Calculations on cubic holmium dihydride with DFT-r2SCAN yield a λ at the reflectance dip of 670 nm and a reflectivity at the bottom of the spectral dip of 1 %.
With DFT-r2SCAN, we obtain for MgHfPt [Pnma] a λ at the reflectance dip of 520 nm and a reflectivity at the bottom of the spectral dip of 39 %.
With DFT-r2SCAN, we obtain for Ru5GaGe4 [#123] a λ at the reflectance dip of 720 nm and a reflectivity at the bottom of the spectral dip of 41 %.
Calculations on Mg4RhAu [#12] with DFT-r2SCAN yield a λ at the reflectance dip of 610 nm and a reflectivity at the bottom of the spectral dip of 56 %.
With DFT-r2SCAN, we obtain for Sr2Mg4Zn3Al [#115] a λ at the reflectance dip of 480 nm and a reflectivity at the bottom of the spectral dip of 54 %.
Calculations on Ag15InAl4 [#123] with DFT-r2SCAN yield a λ at the reflectance dip of 690 nm and a reflectivity at the bottom of the spectral dip of 76 %.
With r2SCAN+rVV10, we obtain for Rb3Ag4Br9 [R-3m] a λ at the reflectance dip of 640 nm and a reflectivity at the bottom of the spectral dip of 2 %.
With DFT-r2SCAN, we obtain for MnCoRhZn [#216] a λ at the reflectance dip of 480 nm and a reflectivity at the bottom of the spectral dip of 52 %.
Calculations on CaLaY2Se4 [#10] with r2SCAN+rVV10 yield a λ at the reflectance dip of 440 nm and a reflectivity at the bottom of the spectral dip of 6 %.
Calculations on Pt2AgGe4 [#12] with DFT-r2SCAN yield a λ at the reflectance dip of 440 nm and a reflectivity at the bottom of the spectral dip of 51 %.
Calculations on CaY4S6 [#63] with DFT-r2SCAN yield a λ at the reflectance dip of 520 nm and a reflectivity at the bottom of the spectral dip of 7 %.
With DFT-r2SCAN, we obtain for AgCu2SbSe4 [#121] a λ at the reflectance dip of 400 nm and a reflectivity at the bottom of the spectral dip of 30 %.